{"compound": "(0001)-oriented hexagonal La2O3 with a hydroxylated surface carrying 10.0 OH sites per nm²", "system": "C atom (in C7H11HfN; bonded to 3 H and N; one of 2 alike) of the adsorbed product of the step O-H* + O-Hf(C5H5)(NMe2)2* → (O)2Hf(C5H5)(NMe2)* + HNMe2 (earlier: HfCp(NMe2)3 binds at O-H and loses NMe2 as HNMe2), coverage 0.83 per nm²", "method": "PBEsol ΔSCF on r²SCAN+rVV10 geometries", "remark": "its lab check passed, but had no case like this; one of several forms of this termination; the surface is metastable, as it has a lower form; the product may have lower forms; a little less sure, as it converged slowly", "C 1s binding energy (referenced to the vacuum level of the adsorbate-free surface, calibrated to one measured line) [eV]": 289.74}
{"compound": "clean m-ZrO2(-111)", "system": "C atom (bonded to 3 H and N; C-N 1.46 Å) of intact adsorbed Sn(NMe2)4, coverage 0.75 per nm²", "method": "HSE06 ΔSCF on r²SCAN+rVV10 geometries", "remark": "its lab check passed, but had no case like this", "C 1s binding energy (referenced to the vacuum level of the adsorbate-free surface, calibrated to one measured line) [eV]": 290.73}
{"compound": "hydroxylated monoclinic HfO2(001), with 7.6 bridging OH per nm²", "system": "C atom (in C7H11HfN; bonded to 3 H and N; one of 2 alike) of the adsorbed product of the step O-H* + O-Hf(C5H5)(NMe2)2* → (O)2Hf(C5H5)(NMe2)* + HNMe2 (earlier: HfCp(NMe2)3 binds at O-H and loses NMe2 as HNMe2), coverage 0.95 per nm²", "method": "HSE06 ΔSCF on r²SCAN+rVV10 geometries", "remark": "its lab check passed, but had no case like this; the product may have lower forms", "C 1s binding energy (referenced to the vacuum level of the adsorbate-free surface, calibrated to one measured line) [eV]": 290.32}
{"compound": "clean (0001) surface of cobalt", "system": "C atom (in CH3; bonded to 3 H, and to 3 Co of the surface) of the adsorbed product of the step InMe3 → InMe2* + Me*, coverage 1.19 per nm²", "method": "PBEsol ΔSCF on r²SCAN+rVV10 geometries", "remark": "its lab check passed, but had no case like this; the product may have lower forms", "C 1s core-level binding energy relative to EF (calibrated against one experimental peak) [eV]": 283.91}
{"compound": "F/a-Al2O3 at 7.2 F atoms nm⁻²", "system": "C atom (bonded to 2 H, C and Ga, and to Al of the surface) of intact adsorbed GaEt3, coverage 0.90 per nm²", "method": "PBEsol ΔSCF on r²SCAN+rVV10 geometries", "remark": "its lab check passed, but had no case like this; one small patch, and a learned potential made the glass; the surface is metastable, as it has a lower form; a bond of the surface opens", "C 1s binding energy (referenced to the vacuum level of the adsorbate-free surface, calibrated to one measured line) [eV]": 290.70}
{"compound": "clean anatase TiO2(101) surface", "system": "C atom (bonded to H, N and 2 C; one of 2 alike) of intact adsorbed SiH3(NiPr2), coverage 0.86 per nm²", "method": "HSE06 ΔSCF on r²SCAN+rVV10 geometries", "remark": "its lab check passed, but had no case like this", "C 1s binding energy (referenced to the vacuum level of the adsorbate-free surface, calibrated to one measured line) [eV]": 291.16}
{"compound": "OH-terminated amorphous Ta2O5 (4.7 OH nm⁻²)", "system": "C atom (in C4H13N2OTi; bonded to 3 H and N; C-N 1.47 Å; one of 2 alike) of the adsorbed product of the step O-Ti(NMe2)3* + H2O → O-Ti(NMe2)2(OH)* + HNMe2 (earlier: Ti(NMe2)4 binds at O-H and loses NMe2 as HNMe2), coverage 0.79 per nm²", "method": "PBEsol ΔSCF on r²SCAN+rVV10 geometries", "remark": "its lab check passed, but had no case like this; one small patch, and a learned potential made the glass; the surface is metastable, as it has a lower form; the product may have lower forms", "C 1s binding energy (referenced to the vacuum level of the adsorbate-free surface, calibrated to one measured line) [eV]": 289.51}
{"compound": "AlN(0001), with three F for every four top Al atoms", "system": "C atom (bonded to 3 H and Ga, and to Al of the surface; C-Ga 2.10 Å, C-surface Al 2.08 Å) of intact adsorbed GaMe3, coverage 1.00 per nm²", "method": "HSE06 ΔSCF on r²SCAN+rVV10 geometries", "remark": "its lab check passed, but had no case like this; the slab has an unscreened polarization field; the slab's own field lowers the top's lines by roughly 0.55 eV against the substrate's; at best metastable, as a reacted form is lower; a bond of the surface opens", "C 1s binding energy (referenced to the vacuum level of the adsorbate-free surface, calibrated to one measured line) [eV]": 289.84}
{"compound": "clean (111) surface of aluminum", "system": "C atom (in CH3; bonded to 3 H, and to Al of the surface) of the adsorbed product of the step AlMe2(OiPr) → AlMe(OiPr)* + Me*, coverage 0.91 per nm²", "method": "r²SCAN ΔSCF on r²SCAN+rVV10 geometries", "remark": "its lab check passed, but had no case like this; the product may have lower forms", "C 1s core-level binding energy relative to EF (calibrated against one experimental peak) [eV]": 283.16}
{"compound": "clean (111) surface of copper", "system": "C atom (bonded to 2 H and 2 C; one of 2 alike) of intact adsorbed (di-sec-butylamino)silane, coverage 1.14 per nm²", "method": "PBEsol ΔSCF on r²SCAN+rVV10 geometries", "remark": "its lab check passed, but had no case like this", "C 1s core-level binding energy relative to EF (calibrated against one experimental peak) [eV]": 284.60}
{"compound": "hydroxylated wurtzite ZnO(0001), with 5.6 bridging OH per nm²", "system": "C atom (in CHO; bonded to H and O, and to O of the surface) of reacted HCOOH (split into OH (on Zn) and CHO (on O and Zn)), coverage 0.92 per nm²", "method": "r²SCAN ΔSCF on r²SCAN+rVV10 geometries", "remark": "the slab has an unscreened polarization field; the slab's own field lowers the top's lines by roughly 0.2 eV against the substrate's; other products may be lower; less sure, as electrons probably drifted into a level that the hole pulls down", "C 1s binding energy (referenced to the vacuum level of the adsorbate-free surface, calibrated to one measured line) [eV]": 291.84}
{"compound": "am-SiO2 with a surface concentration of 4.1 Si-CH3 moieties per nm²", "system": "C atom (bonded to 2 H, O and C; one of 4 alike) of intact adsorbed Hf(OEt)4, coverage 0.34 per nm²", "method": "PBEsol ΔSCF on r²SCAN+rVV10 geometries", "remark": "its lab check passed, but had no case like this; one small patch, and a learned potential made the glass", "C 1s binding energy (referenced to the vacuum level of the adsorbate-free surface, calibrated to one measured line) [eV]": 290.89}
{"compound": "p(2×2)-O/Ir(111) (0.25 ML, fcc hollow)", "system": "C atom (bonded to 3 H and N; C-N 1.48 Å; one of 2 alike) of intact adsorbed AlH3(NMe3), coverage 0.98 per nm²", "method": "RPBE ΔSCF on r²SCAN+rVV10 geometries", "remark": "its lab check passed, but had no case like this; at best metastable, as a reacted form is lower", "C 1s core-level binding energy relative to EF (calibrated against one experimental peak) [eV]": 284.98}
{"compound": "NH-terminated TiN(111) (1 ML of NH on the sites of the next N layer)", "system": "C atom (in C2H6Ga; bonded to 3 H and Ga; one of 2 alike) of the adsorbed product of the step N-H* + GaMe3 → N-GaMe2* + CH4, coverage 1.08 per nm²", "method": "r²SCAN ΔSCF on r²SCAN+rVV10 geometries", "remark": "its lab check passed, but had no case like this; an idealized termination; the product may have lower forms; the hole is probably overscreened in this small cell", "C 1s core-level binding energy relative to EF (calibrated against one experimental peak) [eV]": 284.48}
{"compound": "Mo(110) with one threefold-site O atom per two top-layer Mo atoms (2×1 periodicity)", "system": "C atom (in C3H7O; bonded to H, O and 2 C) of reacted Ti(OiPr)4 (split into C9H21O3Ti (on Mo and O) and C3H7O (on Mo)), coverage 0.55 per nm²", "method": "PBEsol ΔSCF on r²SCAN+rVV10 geometries", "remark": "its lab check passed, but had no case like this; other products may be lower", "C 1s core-level binding energy relative to EF (calibrated against one experimental peak) [eV]": 286.19}
{"compound": "clean (111) surface of platinum", "system": "C atom (in C12H9Co2O6; bonded to C and 2 Co, and to Pt of the surface) of reacted dicobalt hexacarbonyl tert-butylacetylene (split into C12H9Co2O6 (on Pt) and H (on Pt)), coverage 0.94 per nm²", "method": "r²SCAN ΔSCF on r²SCAN+rVV10 geometries", "remark": "its lab check passed, but had no case like this; other products may be lower", "C 1s core-level binding energy relative to EF (calibrated against one experimental peak) [eV]": 283.31}
{"compound": "germanium (100) surface (2×1) whose dimers each carry one hydrogen atom and one OH group, with all the groups on the same side of the row", "system": "C atom (in C11H24HfN3; bonded to H, 2 C and Hf; one of 5 alike) of reacted HfCp(NMe2)3 (turned into C11H24HfN3 (with H from the slab, on O)), coverage 0.78 per nm²", "method": "PBEsol ΔSCF on r²SCAN+rVV10 geometries", "remark": "its lab check passed, but had no case like this; other products may be lower", "C 1s binding energy (referenced to the vacuum level of the adsorbate-free surface, calibrated to one measured line) [eV]": 289.25}
{"compound": "clean (111) surface of nickel", "system": "C atom (in C5MoO5; bonded to O and Mo, and to 3 Ni of the surface; one of 3 alike) of reacted Mo(CO)6 (split into C5MoO5 (on Ni) and CO (on Ni)), coverage 1.20 per nm²", "method": "RPBE ΔSCF on r²SCAN+rVV10 geometries", "remark": "its lab check passed, but had no case like this; other products may be lower", "C 1s core-level binding energy relative to EF (calibrated against one experimental peak) [eV]": 285.18}
{"compound": "Si(100)-(2×1), with one OH and one H on each dimer, and every OH on the same side of the row", "system": "C atom (in a molecule with no bond to the surface; bonded to 2 H and 2 C; one of 2 alike) of intact adsorbed BuNH2, coverage 0.85 per nm²", "method": "PBEsol ΔSCF on r²SCAN+rVV10 geometries", "remark": "the surface is metastable, as it has a lower form", "C 1s binding energy (referenced to the vacuum level of the adsorbate-free surface, calibrated to one measured line) [eV]": 289.53}
{"compound": "clean (111) surface of rhodium", "system": "C atom (in a molecule with no bond to the surface; bonded to 3 H and C; one of 4 alike) of intact adsorbed SiH3(NiPr2), coverage 1.01 per nm²", "method": "r²SCAN ΔSCF on r²SCAN+rVV10 geometries", "remark": "its lab check passed, but had no case like this; at best metastable, as a reacted form is lower", "C 1s core-level binding energy relative to EF (calibrated against one experimental peak) [eV]": 284.01}
{"compound": "clean p(2×2)-reconstructed Si0.5Ge0.5(100) surface with asymmetric dimers", "system": "C atom (in C2H5Zn; bonded to 3 H and C) of reacted ZnEt2 (split into C2H5Zn (on Ge) and C2H5 (on Si)), coverage 0.82 per nm²", "method": "r²SCAN ΔSCF on r²SCAN+rVV10 geometries", "remark": "its lab check passed, but had no case like this; one random arrangement of the alloy; other products may be lower", "C 1s binding energy (referenced to the vacuum level of the adsorbate-free surface, calibrated to one measured line) [eV]": 289.44}
{"compound": "bare Ti(0001)", "system": "C atom (in C6H5CoO; bonded to H, 2 C and Co; one of 4 alike) of the adsorbed product of the step CoCp(CO)2 → Co(C5H5)(CO)* + CO*, coverage 0.84 per nm²", "method": "RPBE ΔSCF on r²SCAN+rVV10 geometries", "remark": "its lab check passed, but had no case like this; the product may have lower forms", "C 1s core-level binding energy relative to EF (calibrated against one experimental peak) [eV]": 284.53}
{"compound": "hydroxylated rutile SnO2(110), with 4.7 terminal OH and 4.7 bridging OH per nm²", "system": "C atom (in CH3In; bonded to 3 H and In) of the adsorbed product of the step O-H* + O-InMe2* → (O)2InMe* + CH4 (earlier: InMe3 binds at O-H and loses Me as CH4), coverage 0.78 per nm²", "method": "PBEsol ΔSCF on r²SCAN+rVV10 geometries", "remark": "its lab check passed, but had no case like this; the product may have lower forms", "C 1s binding energy (referenced to the vacuum level of the adsorbate-free surface, calibrated to one measured line) [eV]": 289.38}
{"compound": "beta-Si3N4 (10-10) (clean surface)", "system": "C atom (in C6H6N; bonded to H and 2 C; one of 4 alike) of reacted aniline (split into C6H6N (on Si) and H (on N)), coverage 0.76 per nm²", "method": "r²SCAN ΔSCF on r²SCAN+rVV10 geometries", "remark": "its lab check passed, but had no case like this; other products may be lower; less sure, as electrons probably drifted into a level that the hole pulls down", "C 1s binding energy (referenced to the vacuum level of the adsorbate-free surface, calibrated to one measured line) [eV]": 290.99}
{"compound": "clean (110) surface of RuAl", "system": "C atom (bonded to 2 H, C and Ru, and to Ru of the surface) of intact adsorbed (2,4-dimethylpentadienyl)(ethylcyclopentadienyl)ruthenium, coverage 1.00 per nm²", "method": "PBEsol ΔSCF on r²SCAN+rVV10 geometries", "remark": "its lab check passed, but had no case like this; partly dissociated, with a bond stretched by over 18%", "C 1s core-level binding energy relative to EF (calibrated against one experimental peak) [eV]": 284.37}
{"compound": "amorphous InGaZnO4 with 6.9 OH per nm²", "system": "C atom (in C4H12HfN2; bonded to 3 H and N; one of 4 alike) of the adsorbed product of the step O-H* + O-Hf(NMe2)3* → (O)2Hf(NMe2)2* + HNMe2 (earlier: Hf(NMe2)4 binds at O-H and loses NMe2 as HNMe2), coverage 0.86 per nm²", "method": "HSE06 ΔSCF on r²SCAN+rVV10 geometries", "remark": "its lab check passed, but had no case like this; one small patch, and a learned potential made the glass; the surface is metastable, as it has a lower form; the product may have lower forms", "C 1s binding energy (referenced to the vacuum level of the adsorbate-free surface, calibrated to one measured line) [eV]": 290.11}
{"compound": "beta-Ga2O3 (010) (clean surface)", "system": "C atom (bonded to 3 H and C; C-C 1.52 Å) of intact adsorbed acetylacetone (enol), coverage 0.73 per nm²", "method": "PBEsol ΔSCF on r²SCAN+rVV10 geometries", "remark": "its lab check passed, but had no case like this; the surface is metastable, as it has a lower form; at best metastable, as a reacted form is lower; a bond of the surface opens", "C 1s binding energy (referenced to the vacuum level of the adsorbate-free surface, calibrated to one measured line) [eV]": 289.96}
{"compound": "bare θ-TaN(0001), ending in Ta", "system": "C atom (in C2H6N; bonded to 3 H and N, and to Ta of the surface; one of 2 alike) of reacted SiMe2(NMe2)2 (split into C4H12NSi (on Ta) and C2H6N (on Ta)), coverage 1.12 per nm²", "method": "PBEsol ΔSCF on r²SCAN+rVV10 geometries", "remark": "its lab check passed, but had no case like this; the surface is metastable, as it has a lower form; other products may be lower", "C 1s core-level binding energy relative to EF (calibrated against one experimental peak) [eV]": 285.75}
{"compound": "clean (10-10) surface of GaN", "system": "C atom (in C6O5W; bonded to O and W, and to N of the surface) of reacted W(CO)6 (split into C6O5W (on Ga and N) and O (on Ga)), coverage 1.01 per nm²", "method": "r²SCAN ΔSCF on r²SCAN+rVV10 geometries", "remark": "its lab check passed, but had no case like this; other products may be lower; less sure, as electrons probably drifted into a level that the hole pulls down", "C 1s binding energy (referenced to the vacuum level of the adsorbate-free surface, calibrated to one measured line) [eV]": 291.55}
{"compound": "bare CoSi2(111), ending in a Si-Co-Si trilayer", "system": "C atom (bonded to 2 H, N and C) of intact adsorbed HNEtMe, coverage 0.91 per nm²", "method": "RPBE ΔSCF on r²SCAN+rVV10 geometries", "remark": "its lab check passed, but had no case like this", "C 1s core-level binding energy relative to EF (calibrated against one experimental peak) [eV]": 286.06}
{"compound": "clean C54 TiSi2(001) surface", "system": "C atom (bonded to H and 2 C, and to Ti of the surface; one of 4 alike) of intact adsorbed HfCp(NMe2)3, coverage 0.64 per nm²", "method": "RPBE ΔSCF on r²SCAN+rVV10 geometries", "remark": "its lab check passed, but had no case like this; the thin slab distorts; the surface is metastable, as it has a lower form; partly dissociated, with a bond stretched by over 18%; at best metastable, as a reacted form is lower", "C 1s core-level binding energy relative to EF (calibrated against one experimental peak) [eV]": 284.52}
{"compound": "bare bixbyite In2O3(111)", "system": "C atom (bonded to N and 2 C) of intact adsorbed aniline, coverage 0.56 per nm²", "method": "PBEsol ΔSCF on r²SCAN+rVV10 geometries", "C 1s binding energy (referenced to the vacuum level of the adsorbate-free surface, calibrated to one measured line) [eV]": 291.71}